DFT results

Within RPBE on r2SCAN geometries, one impact of a neutral 35 eV Ar atom on rearranged amorphous Al2O3 with F (incident along the normal, aimed at a point 0.1 Å from the middle of the widest gap between the top atoms, on a line that passes 0.39 Å from Al 1.4 Å below the top and 1.55 Å from O 0.9 Å below the top, slab at 0 K) (remark: not checked against measurements; one trajectory, not a mean; a learned potential made the glass) is found to have a net impact-induced energy change after slab relaxation, counting departed species at rest and taking the unimpacted slab plus free projectile as zero of 3.44 eV.
Within r2SCAN, one impact of a neutral 25 eV Ar atom on clean Si(100) surface with the p(2×2) buckled-dimer reconstruction (incident along the normal, on a line that passes 1.31 Å from Si 0.7 Å below the top and 0.90 Å from Si 1.4 Å below the top, slab at 0 K) (remark: not checked against measurements; one trajectory, not a mean) is found to have a net impact-induced energy change after slab relaxation, counting departed species at rest and taking the unimpacted slab plus free projectile as zero of 1.83 eV.
Within r2SCAN, one impact of a neutral 25 eV Ar atom on F/SiO2(101) (α-cristobalite, F coverage 4.9 nm⁻²) (incident along the normal, on a line that passes 0.67 Å from F 0.9 Å above the top and 1.21 Å from Si 0.6 Å below the top, slab at 0 K) (remark: not checked against measurements; one trajectory, not a mean) is found to have a net impact-induced energy change after slab relaxation, counting departed species at rest and taking the unimpacted slab plus free projectile as zero of 3.29 eV.
Within RPBE on r2SCAN geometries, one impact of a neutral 25 eV Ar atom on initially bare W(110), after adding 7.1 Cl per nm² (incident along the normal, on a line that passes 1.48 Å from Cl 1.9 Å above the top and 0.57 Å from W at the top, slab at 0 K) (remark: not checked against measurements; one trajectory, not a mean) is found to have a net impact-induced energy change after slab relaxation, counting departed species at rest and taking the unimpacted slab plus free projectile as zero of 1.80 eV.